formula & space group & system & functional & calculated largest spacing between adjacent energy levels near the Fermi level [eV] & calculated ε(lowest unoccupied) − ε(highest occupied) [eV] \\
\hline
Ca3MnO4 & C2/m, No. 12 & +0.5% biaxial strain in the (010) plane ({110} of the parent cubic lattice) & PBE & 1.138 & 1.138 \\
LiSbTe2 & R-3m, No. 166 & neutral V_Li, (0001) biaxial strain ε = -1% (indexed on the ordered crystal's axes), 28 atoms per cell & revPBE+D3(BJ) & 0.849 & 0.000 \\